Computed values

formula, symmetry, theory, formation energy [eV per atom]
ordered RuGe0.25Si0.75, "R3, #146", r²SCAN+rVV10, -0.56